First-principles data

hcp cesium (0001) (8.8 Å thick layer) was studied in PBEsol (remark: doubtful: it includes the strain energy of another functional's geometry), where its surface energy equals 0.07 J/m2.

trigonal TaSi3C4 (11-20) (space group No. 156) (4.7 Å thick layer) was studied in PBEsol, where its surface energy equals 2.46 J/m2.

tetragonal SrZnNF (100) (space group No. 129) (3.7 Å thick layer) was studied in PET-MAD-S 1.6 (machine-learned potential), where its surface energy equals 0.76 J/m2.

Within PBE, the (001) surface of bcc Fe (space group Im-3m) (7.1 Å film) is found to have a surface energy of 2.51 J/m2. Measurements on Fe (Im-3m) find a mean surface energy of 1.95 J/m² (in ultra high vacuum or helium).

Within PET-OMat-S (machine-learned potential), the (110) surface of CoNi (space group P4/mmm) (3.5 Å film) is found to have a surface energy of 2.45 J/m2.

The (100) surface of IrNiSi2 (space group Pmn21) (7.0 Å film) was studied in MACE-MPA-0 (machine-learned potential), where its surface energy equals 1.89 J/m2.

Within PBE, orthorhombic Al2GaP2As (010) (space group No. 44) (5.9 Å thick layer) (remark: doubtful: it includes the strain energy of another functional's geometry) is found to have a surface energy of 0.96 J/m2.

The (110) surface plane of stishovite (silica) (14.7 Å thick layer) was studied in non-SCC DFTB (tight binding), where its surface energy equals 0.66 J/m2. In experiments on SiO2 (amorphous, fused silica), the mean surface energy is 0.3 J/m² (approximate, solid-vapour).

L12 Fe3Pt (111) (8.6 Å thick layer) was studied in PBE, where its surface energy equals 1.92 J/m2.

Within CHGNet 0.3.0 (machine-learned potential), the (010) surface of SnS (space group Pnma) (4.0 Å film) is found to have a surface energy of 0.13 J/m2.

monoclinic PtCu2 (100) (space group No. 12) (15.8 Å thick layer) was studied in PBE, where its surface energy equals 1.75 J/m2.

Within PW91, the (100) surface of Pt2GeSi (space group Pmn21) (7.3 Å film) (remark: doubtful: it includes the strain energy of another functional's geometry) is found to have a surface energy of 1.31 J/m2.

delta1-molybdenum mononitride (11-20) (8.6 Å thick layer) was studied in PET-OMAD-S (machine-learned potential), where its surface energy equals 2.08 J/m2.

Within PBE, the (001) surface of NiO (space group Fm-3m) (6.1 Å film) (remark: not the ground state; doubtful: it includes the strain energy of another functional's geometry) is found to have a surface energy of 0.41 J/m2.

rhombohedral ordered InP0.4As0.6 (11-20) (space group No. 160) (4.3 Å thick layer) was studied in PET-MAD-S 1.6+D3(BJ) (machine-learned potential), where its surface energy equals 0.64 J/m2.

wurtzite indium phosphide (11-20) (space group No. 186) (8.4 Å thick layer) was studied in MACE-MPA-0+D3(BJ) (machine-learned potential), where its surface energy equals 0.72 J/m2. Experiment gives InP (F-43m) a surface energy of 0.86 J/m² (single crystal, (110) face, indentation bend fracture).

Within PBE, the (001) surface of C49 HfSi2 (space group Cmcm) (5.5 Å film) (remark: doubtful: it includes the strain energy of another functional's geometry) is found to have a surface energy of 1.69 J/m2.

hexagonal MoTiC2 (11-20) (space group No. 187) (3.6 Å thick layer) was studied in SevenNet-0 (machine-learned potential), where its surface energy equals 1.89 J/m2.

Within r²SCAN, trigonal Si2CGe (11-20) (space group No. 156) (3.5 Å thick layer) is found to have a surface energy of 0.41 J/m2.

Within PBEsol, FeB-type titanium monosilicide (010) (space group No. 62) (7.2 Å thick layer) is found to have a surface energy of 2.18 J/m2.

Within MACE-MPA-0 (machine-learned potential), trigonal AgCuAl (11-20) (space group No. 156) (5.6 Å thick layer) is found to have a surface energy of 0.95 J/m2.

Within PW91, the (110) surface of LaNiSi (space group I41md) (7.4 Å film) (remark: doubtful: it includes the strain energy of another functional's geometry) is found to have a surface energy of 1.29 J/m2.

Within r²SCAN, tetragonal TiCu2Al (110) (space group No. 99) (6.2 Å thick layer) is found to have a surface energy of 1.72 J/m2.

Within r²SCAN, cubic BaMg2Tl (110) (space group No. 225) (5.4 Å thick layer) (remark: doubtful: it includes the strain energy of another functional's geometry) is found to have a surface energy of 0.32 J/m2.